Calculated properties

| formula | symmetry | functional | formation enthalpy [eV atom⁻¹] | measured |
|---|---|---|---|---|
| Li3Nb2N4 | R-3m | DFT-r2SCAN | -1.02 | - |
| ZnBi4Si3O13 | No. 173 | DFT-r2SCAN | -2.07 | - |
| rocksalt ThP | - | DFT-r2SCAN | -1.74 | formation enthalpy -83.2 kcal/mol (single crystal, 298 K) |
| CsCl-type HgLi | No. 221 | r²SCAN+rVV10 | -0.38 | formation enthalpy -88 kJ/mol |